Simulation summary

| Crystal | Case | Functional | Remark | Result |
|---|---|---|---|---|
| capacitor at V = 0 (film: wurtzite Al₀.₆₇Sc₀.₃₃N (0001), both electrodes: TiN (111) with Ti termination) | 10-cation-layer film, minority cations ordered in zigzag chains, rocksalt TiN electrodes strained to the film lattice, monodomain with sharp interfaces, at the contact where P points toward the electrode | r2SCAN+rVV10 | not checked against measurements; the electrode is strained by up to 5.6% | areal density of contacts from the film's Sc to the electrode's Ti 25.3 per nm²; shortest length of contacts from the film's Sc to the electrode's Ti 2.78 Å; mean length of contacts from the film's Sc to the electrode's Ti 3.68 Å; areal density of contacts from the film's Al to the electrode's Ti 21.7 per nm²; shortest length of contacts from the film's Al to the electrode's Ti 3.00 Å; mean length of contacts from the film's Al to the electrode's Ti 3.02 Å |
| a shorted capacitor of wurtzite Al0.67Sc0.33N (0001) between Ti-ended TiB2(0001) electrodes | 8 cation planes thick, ordered alloy with zigzag chains of the rarer cation, AlB2-type TiB2 strained to fit the film, abrupt single-domain model, at the interface that the polarization points away from | r2SCAN+rVV10 | not checked against measurements; the electrode is strained by up to 6.8% | areal density of contacts from the film's Sc to the electrode's Ti 14.5 per nm²; shortest length of contacts from the film's Sc to the electrode's Ti 2.69 Å; mean length of contacts from the film's Sc to the electrode's Ti 3.19 Å |
| shorted capacitor of wurtzite Al0.67Sc0.33N (0001) on Ti-ended TiN(111) and under Ru(0001) | 8 cation planes thick, ordered alloy with zigzag chains of the rarer cation, rock-salt TiN and hcp Ru strained to fit the film, abrupt single-domain model, polarized toward the top interface, at the interface that the polarization points away from | r2SCAN+rVV10 | not checked against measurements; the bottom electrode is strained by up to 5.6% | areal density of contacts from the film's Sc to the electrode's Ti 14.5 per nm²; shortest length of contacts from the film's Sc to the electrode's Ti 2.69 Å; mean length of contacts from the film's Sc to the electrode's Ti 3.18 Å |
| capacitor at V = 0 (film: wurtzite Ga₀.₆₇Sc₀.₃₃N (0001), both electrodes: TiN (111) with Ti termination) | 8 cation planes thick, ordered alloy with zigzag chains of the rarer cation, rock-salt TiN strained to fit the film, single domain, at the interface that the polarization points toward | r2SCAN+rVV10 | not checked against measurements; an interface reacted; the film reconstructed here | areal density of contacts from the film's Sc to the electrode's Ti 10.6 per nm²; shortest length of contacts from the film's Sc to the electrode's Ti 3.00 Å; mean length of contacts from the film's Sc to the electrode's Ti 3.02 Å |